Task: estimate the rVV10 result for As substituting for Se (site 2 of 3) in MgCd7Se6Te2 [C2] (1 in 18) (remark: doubtful: it includes the strain energy of another functional's geometry).
Answer: substitutional energy 2.0 eV